{"compound": "Rb2Li2SiO4", "space_group": "P-1", "system": "Li on Si's site", "method": "r2SCAN with HSE06 band edges", "remark": "further charges may be stable", "free-to-bound emission linewidth at 300 K (hole capture in charge state -2) [eV]": 0.83}
{"compound": "Sn₃GeO₈", "space_group": "Immm, #71", "system": "Al at the Ge position (Al_Ge)", "method": "r2SCAN with HSE06 band edges", "remark": "further charges may be stable", "emission FWHM at 300 K for electron capture in charge state 0 [eV]": 0.64}
{"compound": "orthorhombic yttrium(III) fluoride", "space_group": "Pnma, #62", "system": "Ca at the Y position (Ca_Y)", "method": "DD-RSH-CAM", "remark": "further charges may be stable", "emission FWHM at 300 K for electron capture in charge state 0 [eV]": 0.85}
{"compound": "SrLaMgTaO₆", "space_group": "Pc, #7", "system": "Li at the Mg position (Li_Mg)", "method": "r2SCAN with HSE06 band edges", "remark": "further charges may be stable", "emission FWHM at 300 K for electron capture in charge state 0 [eV]": 0.71}
{"compound": "NaBa₄Sb₃O₁₂", "space_group": "Im-3m, #229", "system": "N at the O position (N_O), 12d: 0.25, 0, 0.5", "method": "r2SCAN with HSE06 band edges", "free-to-bound emission linewidth at 300 K (hole capture in charge state -1) [eV]": 0.59}
{"compound": "Mg₄P₆N₁₂S", "space_group": "I-43m, #217", "system": "O at the N position (O_N)", "method": "r2SCAN with HSE06 band edges", "free-to-bound emission linewidth at 300 K (hole capture in charge state -1) [eV]": 0.76}
{"compound": "lutetium orthoniobate", "space_group": "P2/c, #13", "system": "N at the O position (N_O), 4g (0.26, 0.44, 0.98)", "method": "r2SCAN with HSE06 band edges", "remark": "further charges may be stable", "emission FWHM at 300 K for electron capture in charge state 0 [eV]": 0.68}
{"compound": "YAlF6", "space_group": "Fm-3m", "system": "F vacancy", "method": "r2SCAN with HSE06 band edges", "free-to-bound emission linewidth at 300 K (hole capture in charge state 0) [eV]": 0.90}
{"compound": "Sc₁₁Nb₃O₂₄", "space_group": "P1, #1", "system": "Nb on the Sc site (Nb_Sc), Wyckoff position 1a (0.18, 0.36, 0.88)", "method": "r2SCAN with HSE06 band edges", "remark": "further charges may be stable", "free-to-bound emission linewidth at 300 K (hole capture in charge state +1) [eV]": 0.59}
{"compound": "shcherbinaite (divanadium pentoxide)", "system": "H in an interstitial position (Hᵢ)", "method": "r2SCAN+rVV10 with HSE06 band edges", "free-to-bound emission linewidth at 300 K (hole capture in charge state 0) [eV]": 0.42}
{"compound": "Ca₃Al₂P₄", "space_group": "C2/c, #15", "system": "Ca on the Al site (Ca_Al)", "method": "r2SCAN with HSE06 band edges", "remark": "further charges may be stable", "emission FWHM at 300 K for electron capture in charge state 0 [eV]": 0.41}
{"compound": "MgMoO₄·H₂O", "space_group": "P-1, #2", "system": "Ce at the Mg position (Ce_Mg)", "method": "r2SCAN with HSE06 band edges", "remark": "further charges may be stable", "emission FWHM at 300 K for electron capture in charge state +2 [eV]": 0.67}